Relaxed structures from a DFT study of the reaction O-ZnMe* + H → O-Zn(CH2)* + H2 (hydrogen abstraction by a radical; following O-H* + ZnMe2 → O-ZnMe* + CH4; the grafted Zn is bonded to one O of the surface) on α-cristobalite SiO2(101) with 4.9 single silanols per nm²

They can include metastable forms and reference structures, such as a clean host or a free molecule. Learned potentials proposed many of the starting structures, and made any amorphous part.

A slab (CH17O64Si32Zn, net moment 1 μB), relaxed in r2SCAN+rVV10 with the first 40 atoms held:
115
Lattice="12.8567 0 0 -2.0524 12.6918 0 0 0 25" pbc="T T F"
H 7.08 2.814 6
H 3.353 5.987 6
H -0.375 9.16 6
H 8.755 12.333 6
H 1.73 0.184 6.474
H 10.859 3.357 6.474
H 7.132 6.53 6.474
H 3.405 9.703 6.474
O 5.86 1.102 7.332
O 2.133 4.275 7.332
O 11.262 7.448 7.332
O 7.535 10.621 7.332
Si 6.589 2.542 7.355
Si 2.862 5.715 7.355
Si -0.866 8.888 7.355
Si 8.264 12.061 7.355
Si 2.254 0.294 7.843
O 9.266 0.518 7.774
Si 11.383 3.467 7.843
O 5.539 3.691 7.774
Si 7.656 6.64 7.843
O 1.812 6.864 7.774
Si 3.929 9.813 7.843
O 10.942 10.037 7.774
O 0 2.816 7.898
O 9.129 5.989 7.898
O 5.402 9.162 7.898
O 1.675 12.335 7.898
Si 5.232 0.017 8.345
O 2.383 1.84 8.29
Si 1.505 3.19 8.345
O 11.512 5.013 8.29
Si 10.634 6.363 8.345
O 7.785 8.186 8.29
Si 6.907 9.536 8.345
O 4.058 11.358 8.29
O 7.806 2.577 8.414
O 4.078 5.75 8.414
O 0.351 8.923 8.414
O 9.48 12.096 8.414
Si 9.106 1.72 8.85
O 10.407 2.676 8.864
Si 5.377 4.891 8.855
O 6.679 5.847 8.864
Si 1.65 8.067 8.857
O 2.956 9.018 8.863
Si 10.78 11.238 8.853
O -0.776 12.194 8.863
O 5.268 0.66 9.819
O 1.526 3.828 9.827
O 10.651 7.005 9.824
O 6.912 10.168 9.832
O 10.578 10.666 10.35
O 8.923 1.147 10.351
O 5.186 4.31 10.352
O 1.451 7.519 10.364
Si 4.56 0.407 11.24
O 0.048 2.184 11.243
O 9.161 5.366 11.236
O 1.727 11.685 11.201
Si 0.851 3.592 11.268
Si 9.966 6.773 11.26
O 5.458 8.525 11.28
Si 6.247 9.938 11.279
O 3.546 1.626 11.542
O -0.153 4.813 11.598
O 8.961 7.993 11.589
O 5.238 11.159 11.613
Si 9.393 1.38 11.883
Si 5.639 4.517 11.894
Si 1.911 7.733 11.905
Si 11.065 10.878 11.882
O 3.377 7.107 12.147
O -0.324 10.266 12.115
O 10.854 0.763 12.16
O 9.504 2.947 12.245
O 7.117 3.924 12.155
O 5.742 6.084 12.265
O 2.035 9.291 12.31
O -1.679 12.448 12.251
O 5.716 0.443 12.379
Si 12.406 1.135 12.381
O 2.004 3.589 12.404
Si 8.661 4.319 12.376
O 11.12 6.779 12.393
Si 4.924 7.469 12.4
O 7.411 9.972 12.405
Si 1.214 10.694 12.399
Si 3.325 2.708 12.729
Si -0.404 5.93 12.746
Si 8.737 9.107 12.746
Si 5.002 12.312 12.721
O 8.327 0.604 12.828
O 4.59 3.713 12.831
O 0.853 6.942 12.844
O 10.006 10.104 12.835
O -0.211 1.81 13.846
O 8.901 4.998 13.838
O 1.486 11.433 13.794
O 5.137 8.117 13.876
H 3.26 0.971 14.13
O 3.008 1.907 14.112
H 0.697 1.764 14.176
H 9.809 4.957 14.169
O -0.756 5.201 14.16
H 6.039 8.098 14.219
O 8.397 8.379 14.163
O 4.674 11.627 14.183
H -0.36 4.34 14.329
H 8.776 7.508 14.321
H 5.347 11.053 14.563
Zn 2.648 10.859 15.068
C 3.315 10.144 16.661
H 4.378 10.077 16.881
H 2.69 9.732 17.446

A slab (CH17O64Si32Zn, net moment 1 μB), relaxed in r2SCAN+rVV10 with the first 40 atoms held:
115
Lattice="12.8567 0 0 -2.0524 12.6918 0 0 0 25" pbc="T T F"
H 7.08 2.814 6
H 3.353 5.987 6
H -0.375 9.16 6
H 8.755 12.333 6
H 1.73 0.184 6.474
H 10.859 3.357 6.474
H 7.132 6.53 6.474
H 3.405 9.703 6.474
O 5.86 1.102 7.332
O 2.133 4.275 7.332
O 11.262 7.448 7.332
O 7.535 10.621 7.332
Si 6.589 2.542 7.355
Si 2.862 5.715 7.355
Si -0.866 8.888 7.355
Si 8.264 12.061 7.355
Si 2.254 0.294 7.843
O 9.266 0.518 7.774
Si 11.383 3.467 7.843
O 5.539 3.691 7.774
Si 7.656 6.64 7.843
O 1.812 6.864 7.774
Si 3.929 9.813 7.843
O 10.942 10.037 7.774
O 0 2.816 7.898
O 9.129 5.989 7.898
O 5.402 9.162 7.898
O 1.675 12.335 7.898
Si 5.232 0.017 8.345
O 2.383 1.84 8.29
Si 1.505 3.19 8.345
O 11.512 5.013 8.29
Si 10.634 6.363 8.345
O 7.785 8.186 8.29
Si 6.907 9.536 8.345
O 4.058 11.358 8.29
O 7.806 2.577 8.414
O 4.078 5.75 8.414
O 0.351 8.923 8.414
O 9.48 12.096 8.414
Si 9.106 1.72 8.85
O 10.407 2.676 8.864
Si 5.377 4.891 8.855
O 6.679 5.847 8.864
Si 1.65 8.067 8.857
O 2.955 9.018 8.863
Si 10.78 11.238 8.854
O -0.776 12.194 8.863
O 5.269 0.658 9.82
O 1.527 3.829 9.826
O 10.65 7.005 9.824
O 6.913 10.168 9.831
O 8.923 1.146 10.35
O 5.186 4.31 10.351
O 1.45 7.519 10.364
O 10.577 10.668 10.351
Si 4.563 0.404 11.242
O 0.054 2.179 11.239
O 9.162 5.364 11.234
O 1.732 11.68 11.205
Si 0.853 3.589 11.267
Si 9.967 6.77 11.261
O 5.461 8.522 11.277
Si 6.248 9.936 11.279
O 3.547 1.621 11.544
O -0.155 4.806 11.598
O 8.961 7.989 11.593
O 5.238 11.155 11.615
Si 9.395 1.378 11.882
Si 5.64 4.515 11.894
Si 1.911 7.729 11.905
Si 11.065 10.876 11.883
O 3.379 7.105 12.143
O -0.324 10.264 12.112
O 10.856 0.762 12.155
O 9.506 2.945 12.245
O 7.118 3.921 12.153
O 5.743 6.082 12.267
O 2.033 9.285 12.316
O -1.678 12.445 12.256
O 5.72 0.443 12.38
Si 12.408 1.134 12.38
O 2.006 3.587 12.403
Si 8.663 4.317 12.375
O 11.122 6.775 12.393
Si 4.925 7.467 12.398
O 7.412 9.971 12.404
Si 1.214 10.69 12.401
Si 3.327 2.705 12.729
Si -0.404 5.924 12.746
Si 8.737 9.105 12.748
Si 5.004 12.31 12.722
O 8.33 0.602 12.827
O 4.591 3.711 12.831
O 0.854 6.934 12.842
O 10.007 10.101 12.836
O -0.213 1.814 13.843
O 8.901 4.996 13.837
O 1.481 11.427 13.798
O 5.134 8.119 13.873
H 3.255 0.968 14.128
O 3.01 1.906 14.113
H 0.693 1.766 14.178
H 9.809 4.957 14.168
O -0.755 5.195 14.16
H 6.034 8.096 14.222
O 8.393 8.38 14.165
O 4.678 11.626 14.183
H -0.367 4.329 14.324
H 8.769 7.508 14.325
H 5.327 11.013 14.544
Zn 2.646 10.85 15.068
C 3.35 10.145 16.65
H 4.341 10.398 17.017
H 2.823 9.438 17.281

A slab (CH17O64Si32Zn, net moment 1 μB), relaxed in r2SCAN+rVV10 with the first 40 atoms held:
115
Lattice="12.8567 0 0 -2.0524 12.6918 0 0 0 25" pbc="T T F"
H 7.08 2.814 6
H 3.353 5.987 6
H -0.375 9.16 6
H 8.755 12.333 6
H 1.73 0.184 6.474
H 10.859 3.357 6.474
H 7.132 6.53 6.474
H 3.405 9.703 6.474
O 5.86 1.102 7.332
O 2.133 4.275 7.332
O 11.262 7.448 7.332
O 7.535 10.621 7.332
Si 6.589 2.542 7.355
Si 2.862 5.715 7.355
Si -0.866 8.888 7.355
Si 8.264 12.061 7.355
Si 2.254 0.294 7.843
O 9.266 0.518 7.774
Si 11.383 3.467 7.843
O 5.539 3.691 7.774
Si 7.656 6.64 7.843
O 1.812 6.864 7.774
Si 3.929 9.813 7.843
O 10.942 10.037 7.774
O 0 2.816 7.898
O 9.129 5.989 7.898
O 5.402 9.162 7.898
O 1.675 12.335 7.898
Si 5.232 0.017 8.345
O 2.383 1.84 8.29
Si 1.505 3.19 8.345
O 11.512 5.013 8.29
Si 10.634 6.363 8.345
O 7.785 8.186 8.29
Si 6.907 9.536 8.345
O 4.058 11.358 8.29
O 7.806 2.577 8.414
O 4.078 5.75 8.414
O 0.351 8.923 8.414
O 9.48 12.096 8.414
Si 9.106 1.72 8.85
O 10.407 2.676 8.864
Si 5.377 4.891 8.855
O 6.679 5.848 8.864
Si 1.65 8.067 8.856
O 2.955 9.018 8.863
Si 10.78 11.238 8.854
O -0.776 12.194 8.863
O 5.267 0.658 9.82
O 1.527 3.829 9.826
O 10.649 7.006 9.824
O 6.913 10.168 9.831
O 8.923 1.146 10.35
O 5.187 4.309 10.351
O 1.449 7.516 10.362
O 10.58 10.667 10.351
Si 4.562 0.405 11.243
O 0.056 2.178 11.239
O 9.162 5.365 11.236
O 1.733 11.681 11.211
Si 0.853 3.589 11.267
Si 9.966 6.772 11.261
O 5.461 8.523 11.279
Si 6.248 9.937 11.279
O 3.546 1.622 11.547
O -0.156 4.805 11.598
O 8.961 7.991 11.594
O 5.239 11.156 11.615
Si 9.398 1.379 11.88
Si 5.642 4.515 11.894
Si 1.912 7.726 11.902
Si 11.069 10.876 11.884
O 3.379 7.1 12.137
O -0.321 10.264 12.117
O 10.859 0.762 12.153
O 9.509 2.946 12.242
O 7.12 3.92 12.152
O 5.747 6.082 12.264
O 2.036 9.282 12.312
O -1.675 12.445 12.255
O 5.722 0.447 12.378
Si 12.41 1.133 12.379
O 2.006 3.589 12.404
Si 8.664 4.316 12.375
O 11.123 6.776 12.392
Si 4.925 7.465 12.396
O 7.412 9.973 12.405
Si 1.218 10.687 12.406
Si 3.327 2.708 12.73
Si -0.404 5.924 12.745
Si 8.738 9.108 12.748
Si 5.007 12.314 12.719
O 8.334 0.604 12.826
O 4.592 3.713 12.831
O 0.855 6.932 12.84
O 10.008 10.102 12.835
O -0.212 1.813 13.843
O 8.902 4.992 13.839
O 1.49 11.419 13.803
O 5.127 8.115 13.872
H 3.259 0.975 14.135
O 3.012 1.912 14.116
H 0.694 1.766 14.178
H 9.81 4.954 14.169
O -0.757 5.196 14.159
H 6.026 8.098 14.224
O 8.394 8.386 14.168
O 4.68 11.635 14.183
H -0.366 4.332 14.326
H 8.775 7.517 14.331
H 5.345 11.049 14.56
Zn 2.663 10.872 15.079
C 3.371 10.215 16.679
H 4.382 10.445 17.007
H 2.835 9.565 17.363

A slab (CH17O64Si32Zn, net moment 1 μB), relaxed in r2SCAN+rVV10 with the first 40 atoms held:
115
Lattice="12.8567 0 0 -2.0524 12.6918 0 0 0 25" pbc="T T F"
H 7.08 2.814 6
H 3.353 5.987 6
H -0.375 9.16 6
H 8.755 12.333 6
H 1.73 0.184 6.474
H 10.859 3.357 6.474
H 7.132 6.53 6.474
H 3.405 9.703 6.474
O 5.86 1.102 7.332
O 2.133 4.275 7.332
O 11.262 7.448 7.332
O 7.535 10.621 7.332
Si 6.589 2.542 7.355
Si 2.862 5.715 7.355
Si -0.866 8.888 7.355
Si 8.264 12.061 7.355
Si 2.254 0.294 7.843
O 9.266 0.518 7.774
Si 11.383 3.467 7.843
O 5.539 3.691 7.774
Si 7.656 6.64 7.843
O 1.812 6.864 7.774
Si 3.929 9.813 7.843
O 10.942 10.037 7.774
O 0 2.816 7.898
O 9.129 5.989 7.898
O 5.402 9.162 7.898
O 1.675 12.335 7.898
Si 5.232 0.017 8.345
O 2.383 1.84 8.29
Si 1.505 3.19 8.345
O 11.512 5.013 8.29
Si 10.634 6.363 8.345
O 7.785 8.186 8.29
Si 6.907 9.536 8.345
O 4.058 11.358 8.29
O 7.806 2.577 8.414
O 4.078 5.75 8.414
O 0.351 8.923 8.414
O 9.48 12.096 8.414
Si 9.106 1.72 8.85
O 10.407 2.676 8.864
Si 5.377 4.891 8.855
O 6.679 5.847 8.864
Si 1.65 8.067 8.857
O 2.955 9.018 8.863
Si 10.78 11.238 8.853
O -0.776 12.194 8.863
O 5.267 0.658 9.82
O 1.526 3.829 9.826
O 10.649 7.005 9.824
O 6.914 10.169 9.83
O 8.922 1.146 10.35
O 5.186 4.31 10.351
O 1.452 7.517 10.363
O 10.577 10.667 10.35
Si 4.561 0.406 11.244
O 0.051 2.182 11.241
O 9.162 5.365 11.237
O 1.725 11.685 11.207
Si 0.851 3.592 11.267
Si 9.966 6.772 11.261
O 5.457 8.524 11.273
Si 6.245 9.938 11.276
O 3.548 1.626 11.546
O -0.156 4.81 11.596
O 8.96 7.992 11.591
O 5.236 11.157 11.61
Si 9.393 1.378 11.882
Si 5.64 4.518 11.894
Si 1.911 7.731 11.905
Si 11.063 10.878 11.883
O 3.379 7.109 12.149
O -0.327 10.264 12.116
O 10.855 0.763 12.158
O 9.503 2.946 12.245
O 7.117 3.923 12.154
O 5.744 6.085 12.262
O 2.031 9.288 12.311
O -1.679 12.447 12.254
O 5.718 0.443 12.381
Si 12.407 1.135 12.38
O 2.004 3.592 12.403
Si 8.662 4.317 12.376
O 11.121 6.778 12.393
Si 4.927 7.471 12.396
O 7.408 9.971 12.404
Si 1.211 10.692 12.402
Si 3.325 2.712 12.73
Si -0.405 5.927 12.745
Si 8.734 9.107 12.746
Si 5.002 12.309 12.721
O 8.328 0.602 12.827
O 4.59 3.717 12.832
O 0.853 6.937 12.842
O 10.003 10.104 12.835
O -0.212 1.814 13.844
O 8.9 4.994 13.84
O 1.482 11.424 13.799
O 5.145 8.124 13.869
H 3.262 0.982 14.14
O 3.006 1.916 14.115
H 0.696 1.768 14.176
H 9.809 4.955 14.17
O -0.756 5.196 14.158
H 6.048 8.101 14.212
O 8.389 8.382 14.163
O 4.677 11.619 14.18
H -0.367 4.33 14.322
H 8.775 7.515 14.329
H 5.32 10.992 14.528
Zn 2.646 10.835 15.063
C 3.343 10.104 16.636
H 4.31 10.387 17.043
H 2.83 9.35 17.224

A slab (CH17O64Si32Zn, net moment 1 μB), relaxed in r2SCAN+rVV10 with the first 40 atoms held:
115
Lattice="12.8567 0 0 -2.0524 12.6918 0 0 0 25" pbc="T T F"
H 7.08 2.814 6
H 3.353 5.987 6
H -0.375 9.16 6
H 8.755 12.333 6
H 1.73 0.184 6.474
H 10.859 3.357 6.474
H 7.132 6.53 6.474
H 3.405 9.703 6.474
O 5.86 1.102 7.332
O 2.133 4.275 7.332
O 11.262 7.448 7.332
O 7.535 10.621 7.332
Si 6.589 2.542 7.355
Si 2.862 5.715 7.355
Si -0.866 8.888 7.355
Si 8.264 12.061 7.355
Si 2.254 0.294 7.843
O 9.266 0.518 7.774
Si 11.383 3.467 7.843
O 5.539 3.691 7.774
Si 7.656 6.64 7.843
O 1.812 6.864 7.774
Si 3.929 9.813 7.843
O 10.942 10.037 7.774
O 0 2.816 7.898
O 9.129 5.989 7.898
O 5.402 9.162 7.898
O 1.675 12.335 7.898
Si 5.232 0.017 8.345
O 2.383 1.84 8.29
Si 1.505 3.19 8.345
O 11.512 5.013 8.29
Si 10.634 6.363 8.345
O 7.785 8.186 8.29
Si 6.907 9.536 8.345
O 4.058 11.358 8.29
O 7.806 2.577 8.414
O 4.078 5.75 8.414
O 0.351 8.923 8.414
O 9.48 12.096 8.414
Si 9.106 1.721 8.85
O 10.408 2.676 8.864
Si 5.377 4.891 8.855
O 6.679 5.848 8.864
Si 1.649 8.066 8.855
O 2.955 9.017 8.864
Si 10.78 11.238 8.854
O -0.776 12.195 8.863
O 5.266 0.659 9.819
O 1.53 3.831 9.825
O 10.654 7.006 9.823
O 6.907 10.166 9.834
O 8.925 1.149 10.351
O 5.186 4.309 10.351
O 1.443 7.512 10.358
O 10.583 10.667 10.352
Si 4.569 0.403 11.245
O 0.068 2.173 11.237
O 9.168 5.363 11.231
O 1.742 11.677 11.215
Si 0.859 3.587 11.267
Si 9.972 6.769 11.26
O 5.467 8.523 11.294
Si 6.253 9.937 11.288
O 3.549 1.617 11.553
O -0.154 4.798 11.599
O 8.967 7.987 11.593
O 5.246 11.155 11.635
Si 9.406 1.381 11.88
Si 5.647 4.512 11.892
Si 1.914 7.715 11.896
Si 11.075 10.873 11.884
O 10.867 0.763 12.149
O 7.125 3.916 12.144
O 3.381 7.084 12.121
O -0.313 10.26 12.114
O 9.517 2.948 12.245
O 5.752 6.079 12.266
O 2.044 9.271 12.307
O -1.668 12.441 12.259
O 5.731 0.449 12.375
Si 12.419 1.13 12.378
O 2.013 3.589 12.402
Si 8.668 4.316 12.371
O 11.128 6.77 12.393
Si 4.922 7.457 12.397
O 7.424 9.971 12.406
Si 1.227 10.677 12.403
Si 3.332 2.707 12.732
Si -0.401 5.917 12.747
Si 5.015 12.322 12.732
O 8.345 0.608 12.831
O 4.6 3.709 12.831
O 0.86 6.924 12.841
Si 8.747 9.102 12.75
O 10.019 10.097 12.837
O -0.204 1.813 13.841
O 8.898 4.998 13.834
O 1.513 11.389 13.809
O 5.09 8.092 13.884
O 3.012 1.919 14.121
H 3.285 0.991 14.159
H 0.702 1.765 14.176
H 9.804 4.955 14.172
O -0.75 5.189 14.161
H 5.987 8.122 14.237
O 8.41 8.377 14.168
O 4.679 11.67 14.204
H -0.368 4.319 14.32
H 8.765 7.494 14.313
H 5.365 11.173 14.662
Zn 2.686 10.717 15.027
H 3.728 8.832 16.509
C 3.426 9.875 16.527
H 3.565 10.362 17.487
